Within transition-state theory on rev-vdW-DF2//r2SCAN+rVV10, the reaction Si-H* + B2H6 → Si-B2H5* + H2 (ligand exchange on a hydrogen-ended surface) on Si(100)-(2×1), with one H on each dimer atom (1.18 nm² cell) (remark: not checked against measurements; other bonds change too) is found to have a log10 of the rate of crossing the barrier in s⁻¹ (from the gas at 1 Torr, per free site, 100 °C) of -12.4, a log10 of the rate of crossing the barrier in s⁻¹ (from the gas at 1 Torr, per free site, 200 °C) of -9.2, a log10 of the rate of crossing the barrier in s⁻¹ (from the gas at 1 Torr, per free site, 300 °C) of -7.1, a log10 of the rate of crossing the barrier in s⁻¹ (from the gas at 1 Torr, per free site, 400 °C) of -5.5, a log10 of the rate constant of crossing the barrier in s⁻¹ (from the adsorbed state, 100 °C) of -4.5 and a log10 of the rate constant of crossing the barrier in s⁻¹ (from the adsorbed state, 200 °C) of -1.0.
Within r2SCAN, the nitrogen-on-oxygen substitutional defect in amorphous indium-gallium-zinc oxide (In:Ga:Zn molar ratio of 1:1:2) (O site whose first shell was Zn (1.96, 1.97, 2.12 Å) and In (2.17 Å), electron chemical potential at the CBM, atomic chemical potentials set by ½N$_2$ and ½O$_2$) (remark: a learned potential made the glass; not checked against measurements, and a related check on crystals missed; one site in one model; the holes would rather be in the valence band) is found to have a formation energy (charge +1) of 5.85 eV.
The recoil ejection of O from the surface of bare NiO(100) (kick along the outward normal to the O atom, which has 5 O-Ni bonds to the surface and is outermost, 1.38 nm² cell at 0 K) was studied in RPBE on r2SCAN geometries (remark: not checked against measurements), where its frozen-atom removal energy (to take neutral O far away with every atom frozen) equals 5.29 eV.
Within RPBE//rev-vdW-DF2, the reaction Cu(hfac)(vtms)* + O* → Cu(CF3C(O)CC(CF3)O)(vtms)* + OH* on Cu(111) (hfac: hexafluoroacetylacetonate, vtms: vinyltrimethylsilane, SiC5H12) (remark: this method puts whole depositions too far uphill) is found to have a reaction energy (each species adsorbed separately) of 0.24 eV.
The etch step (*O)2SiF2 + MeOH(g) → (*O)SiF2(OCH3) + *OH (MeOH breaking the Si-O back bond) on (0001)-oriented α-quartz (SiO$_2$) with 9.7 × 10¹⁴ geminal surface hydroxyls per cm² (cell area 1.44 nm²) was studied in HSE06-D3(BJ)//r2SCAN+rVV10 with a CCSD(T) cluster correction (remark: not checked against measurements), where its adsorption energy before reaction (negative if bound) equals -0.78 eV and its reaction energy (from the separated reactants to the product) equals -0.17 eV.
Within RPBE on r2SCAN geometries, substitutional Ge on the W site in amorphous W$_2$N (mean across local environments, one per site) (remark: not checked against measurements; a learned potential made the glass; sites were chosen for an easy hop of the host's atom) is found to have a binding energy to a neighbouring W vacancy (positive if they attract) of 0.29 eV.
RuHOF$_3$* dissociation to RuOF$_3$* + H* at the (0001) surface of ruthenium was studied in r2SCAN+rVV10//rev-vdW-DF2 (remark: this method puts whole depositions too far uphill), where its reaction energy (each species adsorbed separately) equals -0.54 eV.
Within B2GP-PLYP-D3(BJ)//ωB97X-D3(BJ), the gas-phase ion-pair formation e⁻ + BH2(tBu) → BH(tBu)⁺ (rearranged) + H⁻ + e⁻ (remark: not checked against measurements) is found to have a thermochemical threshold energy at 0 K of 9.69 eV.
Within harmonic transition-state theory on rev-vdW-DF2, the surface reaction Al(CH$_3$CH(CH$_2$)CH$_3$)3F(ads) → Al(CH$_3$CH(CH$_2$)CH$_3$)3(ads) + F(ads) on RuAl(100) with Al termination (remark: this method missed its lab check on barriers; only an estimate, as no saddle converged) is found to have a log10 of the forward rate constant in s⁻¹ (200 °C) of -5.0, a log10 of the forward rate constant in s⁻¹ (300 °C) of -1.6, a log10 of the forward rate constant in s⁻¹ (400 °C) of 0.7 and a log10 of the backward rate constant in s⁻¹ (300 °C, per site at unit coverages) of 3.3.
the H$_3$PO$_4$-facilitated rupture of the Si–N linkage Si(NH$_2$)$_2$-NH by H2O in a cyclic Si(NH$_2$)$_2$NH(SiH$_2$NH)$_2$ cluster model of silicon nitride under aqueous conditions (microsolvated by 3 extra waters, 1 mol/L etchant, associative route) was studied in ωB97M-V/C-PCM//B3LYP-D4 (remark: this method missed its lab check), where its Gibbs energy of the fourth transition state relative to the separated reactants (H transfer, 25 °C) equals 6.4 kJ/mol, its Gibbs energy of the fourth intermediate relative to the separated reactants (adduct, 25 °C) equals -14.8 kJ/mol, its Gibbs energy of the fifth transition state relative to the separated reactants (Si-N breaks, 25 °C) equals -10.0 kJ/mol and its Gibbs energy of the product complex relative to the separated reactants (25 °C) equals -69.2 kJ/mol.
Interstitial Ti in monoclinic As$_2$Te$_3$ was studied in r2SCAN+rVV10 (remark: this charge state isn't settled), where its distance from the Ti atom to its nearest neighbour, Te (charge +4) equals 2.62 Å and its distance from the Ti atom to its nearest neighbour, As (charge 0) equals 2.63 Å.
A vacant O site in ordered Hf$_{0.5}$Zr$_{0.5}$O$_2$ (space group Pc) (O site, 2 Hf + 2 Zr neighbours at a mean 2.19 Å, net moment 1 μB at charge +1 and 0 μB at charge 0, metastable form at charge +1) was studied in HISS (remark: this method missed its lab check), where its transition level above valence band (+1/0) equals 4.49 eV and its transition level below conduction band (+1/0) equals 2.00 eV.